According to DFT (r2SCAN), Ir2GeAs [Pmc21] has a states at Fermi level with spin-orbit coupling of 0.17 per eV per atom.

At the DFT (r2SCAN) level, Pt$_2$MnIn [I4/mmm, #139] shows a net magnetic moment of 1.10 μB per atom.

At the DFT (r2SCAN) level, SrRuGa [P4/nmm, #129] shows a colour CIELAB (L*) of 71, a colour CIELAB (a*) of 1, a colour CIELAB (b*) of -2 and a colour CIELAB (C*) of 2.

According to r2SCAN+rVV10, C$_{15}$H$_{24}$CrN$_3$ [R3, #146] has an electrons per atom (filled shells, C 2p) of 3.0 and a band centre from the valence band top (filled shells, C 2p) of -4.49 eV.

At the DFT (r2SCAN) level, K2Mn2US6 [C2/m] shows a nearest neighbours (Mn–S) of 2.47 Å, a nearest neighbours (U–S) of 2.61 Å and a nearest neighbours (K–S) of 3.12 Å.

According to DFT (r2SCAN), WNi12Zn3 [P4/mmm] (remark: metallic, and in good metals electrons carry most of the heat) has a bulk over shear modulus of 2.24, a longitudinal sound speed of 5.75 km/s, a transverse sound speed of 3.04 km/s, a mean sound speed of 3.40 km/s, a Debye temperature of 453 K and a minimum lattice thermal conductivity of 1.3 W/(m K).

According to r2SCAN+U, Bi$_6$Zn$_3$Fe$_4$O$_{24}$ [P$\bar{1}$, #2] has an energy above hull of 135 meV/atom, a density of 6.78 g/cm³ and a formation energy with spin-orbit coupling of -1.111 eV/atom.

At the r2SCAN+U level, GaCrV$_2$O$_6$ [R3, #146] shows an elastic constant (C11) of 355 GPa, an elastic constant (C12) of 185 GPa, an elastic constant (C13) of 159 GPa, an elastic constant (C33) of 339 GPa, an elastic constant (C44) of 68.7 GPa and an elastic constant (C14) of 4.1 GPa.

According to DFT (r2SCAN), Sc$_2$CrIr$_5$B$_2$ [P4/mbm, #127] (remark: metallic, and in good metals electrons carry most of the heat) has a bulk over shear modulus of 2.13, a longitudinal sound speed of 5.34 km/s, a transverse sound speed of 2.87 km/s, a mean sound speed of 3.20 km/s, a Debye temperature of 402 K and a minimum lattice thermal conductivity of 1.1 W/(m K).

According to r2SCAN+rVV10, KPaP$_2$ [R$\bar{3}$m, #166] has an electron density of states mass of 11 m_e, an effective density of conduction states at 300 K of 9.2e+20 per cm³, a distance to the next conduction band of 0.12 eV, a hole mass of 2.0 m_e, a hole density of states mass of 12 m_e and an effective density of valence states at 300 K of 9.9e+20 per cm³.

According to hybrid DFT (HSE06), KBaRu2O8 [C2/m] has a calculated gap of one spin of 4.03 eV.

At the DFT (r2SCAN) level, LaPdZn3 [P63/mmc] shows an absorption of a small sphere in water (400 to 700 nm) of 23 μm²/μm³ and an absorption of a small sphere in water (700 to 1350 nm) of 4.5 μm²/μm³.

According to DFT (r2SCAN), SrIr$_2$Zn$_9$ [I4$_1$/amd, #141] has a width of hyperbolic range of 0.00 eV and a mean interband ε2 from 800 to 2500 nm of 49.

According to hybrid DFT (HSE06), HgIr$_2$O$_6$ [C2/m, #12] has a sizes of the largest moments within atomic spheres (Ir) of 0.77 μB and a sizes of the largest moments within atomic spheres (O) of 0.28 μB.

At the DFT (r2SCAN) level, Cu$_3$SnS$_4$ [P$\bar{4}$3m, #215] shows a states at the Fermi level per eV per atom of its element (Cu 3d) of 0.63, a states at the Fermi level per eV per atom of its element (Sn 5s) of 0.010, a states at the Fermi level per eV per atom of its element (Sn 5p) of 0.039 and a states at the Fermi level per eV per atom of its element (S 3p) of 0.48.

At the DFT (r2SCAN) level, LiAlSnO$_4$ [Imma, #74] shows a formation energy of -2.44 eV per atom.

At the DFT (r2SCAN) level, HfRh$_4$ [I4/m, #87] shows a states at the Fermi level per eV per atom of its element (Hf 5d) of 0.21 and a states at the Fermi level per eV per atom of its element (Rh 4d) of 0.80.

According to r2SCAN+rVV10, KBeSbSe$_3$ [P2$_1$/m, #11] has a volume of 27.9 Å³ per atom.

According to DFT (r2SCAN), C$_{12}$H$_{16}$N$_2$OS [P$\bar{1}$, #2] has a r2SCAN gap without the coupling of 3.31 eV.

At the DFT (r2SCAN) level, Ti$_4$MoCo$_5$ [P4/mmm, #123] shows a plasma frequency of 3.71 eV, a rms Fermi velocity of 3.56 ×10⁵ m/s, a resistivity times mean free path of 13.7 ×10⁻¹⁶ Ω m², a lowest plasma frequency of 2.87 eV, a highest plasma frequency of 4.07 eV and a resistivity times mean free path along best axis of 11.5 ×10⁻¹⁶ Ω m².

According to DFT (r2SCAN), Ca3ScHf2P6 [C2/m] has a field gradient Vzz (Sc) of -0.52 ×10²¹ V/m², a field gradient's asymmetry (Sc) of 0.02, a quadrupole coupling size (Sc) of 2.74 MHz, a highest NQR line (Sc) of 0.588 MHz, a field gradient Vzz (Hf) of -2.78 ×10²¹ V/m² and a field gradient's asymmetry (Hf) of 0.02.

At the DFT (r2SCAN) level, Y2FeIr2 [Immm] shows a states at Fermi level with spin-orbit coupling of 0.58 per eV per atom and a cohesive energy with spin-orbit coupling of 5.81 eV/atom.

According to DFT (r2SCAN), Sr$_3$Ge$_2$N$_2$ [P2$_1$/m, #11] has an elastic constant (C46) of -3.9 GPa.

According to DFT (r2SCAN), NiCu2Au [P4/mmm] has an electrons per atom (filled shells, Ni 3d) of 9.0, a band centre from the Fermi level (filled shells, Ni 3d) of -1.33 eV, an electrons per atom (filled shells, Cu 3d) of 9.8, a band centre from the Fermi level (filled shells, Cu 3d) of -2.68 eV, an electrons per atom (filled shells, Au 5d) of 9.7 and a band centre from the Fermi level (filled shells, Au 5d) of -4.90 eV.